DFT results

According to r2SCAN with the gap of HSE06, with independent particles, Ba2CaCu2HgO6 (Hg-1212) (space group P4/mmm) has a film's extinction coefficient k at 365 nm of 0.57 and a film's refractive index n at 365 nm of 1.68.
At the r2SCAN, with independent particles level, MgAg3In3 (space group R-3) shows a film's extinction coefficient k at 365 nm of 3.32 and a film's refractive index n at 365 nm of 1.28.
According to r2SCAN+rVV10, with independent particles, NpPt4Ag (space group F-43m) has a film's extinction coefficient k at 365 nm of 2.95 and a film's refractive index n at 365 nm of 2.14.
At the r2SCAN, with independent particles level, MnGaAl2 (space group P42/mnm) shows a film's extinction coefficient k at 365 nm of 2.77 and a film's refractive index n at 365 nm of 3.80.